Calculations on the reaction SiClN(CH3)2* → N(CH3)2* + SiCl* on Si-terminated C49-TiSi2(021) (axes a < c < b) with rev-vdW-DF2 (remark: not checked against measurements) yield a surface reaction energy ΔE, each adsorbate in its own cell of -0.41 eV.
Calculations on the gas-phase dissociative ionization e⁻ + InCl(OEt) → In(OEt) + Cl⁺ + 2 e⁻ with CCSD(T)//ωB97X-D3(BJ) (remark: not checked against measurements) yield a thermochemical onset at 0 K of 14.84 eV.
With r²SCAN + Landauer transport, we obtain for interstitial O at the (112)[1-10] symmetric tilt grain boundary in C11b MoSi2 (4.89 solute atoms per nm²) (remark: this method missed its lab check on pure metals' clean boundaries; may not be converged; sensitive to the cell, as the crystal has few channels) a solute-induced increase in specific grain boundary resistance of -6 fΩ m², a specific resistance of 8.83 fΩ m², a mean electron reflection probability of 53.5 % and a Landauer conductance per unit cross-sectional area of 0.06056 ×10¹⁵ S/m².
With optB88-vdW//r²SCAN+rVV10, we obtain for the reaction Hf(MeCp)2Me(OMe) → C14H19HfO* + H* (by C-H scission; Hf(MeCp)2Me(OMe) = methoxo(methyl)bis(methylcyclopentadienyl)hafnium) at a full inhibitor layer of butylphosphonic acid (bound by BuPO3H2 → PC4H10O3* + ½ H2; 5.7 per nm²), less one molecule per cell, on Ru(0001) (clean surface) (1.57 nm² cell) (remark: not checked against measurements; a product has no bond to the surface, and might desorb; the reference layer relaxed to a lower form) an energy of the adsorbed products relative to the separated reactants of 0.31 eV.
With r²SCAN+rVV10, we obtain for polar orthorhombic (Pca21) ZrO2 with Yb on 6.25% of the cation sites and compensating vacancies on 1.56% of the O sites (stress-free, one quasi-random Zr30Yb2O63 cell, single domain, axis 1 the long one and 3 along the polarization as counted from fluorite) (remark: not checked against measurements) an elastic tensor component C11 of 361 GPa, an elastic tensor component C22 of 377 GPa, an elastic tensor component C33 of 372 GPa, an elastic tensor component C23 of 126 GPa, an elastic tensor component C13 of 113 GPa and an elastic tensor component C12 of 147 GPa.
With optB88-vdW//rev-vdW-DF2, we obtain for CO2(ads) → CO(ads) + O(ads) on Mo(110) at a C precoverage of 5.3 nm⁻² (1.12 nm² cell) (remark: the same calculation in rev-vdW-DF2 missed its lab check on clean surfaces' barriers; the surface itself rearranges; the layer has a lower arrangement that the search missed) a transition-state energy relative to the adsorbed reactant of 0.50 eV.
Calculations on Si3Ge (P-4m2) with a substitutional Ga concentration of 3.8×10²⁰/cm³ (1.04% of Si lattice sites) (ordered alloy, periodic array of neutral dopants, site beside 2 Si and 2 Ge, at the undoped r2SCAN lattice, site symmetry mm2, no spin-orbit coupling) with LAK on r²SCAN geometries (remark: the same calculation in HSE06 missed its lab check; another form is close in energy, and other methods may prefer it) yield a conductivity effective mass of the undoped host with the same number of holes in the rigid-band model of 0.340 m₀ and an unscreened plasmon energy of the undoped host at matched hole density in the rigid-band approximation (RBA) of 1.24 eV.
Calculations on the decomposition of surface-bound CH4 to surface-bound CH3 and hydrogen adatom on W(110) with r²SCAN+rVV10//rev-vdW-DF2 (remark: not checked against measurements) yield a surface reaction energy ΔE, each adsorbate in its own cell of -1.15 eV.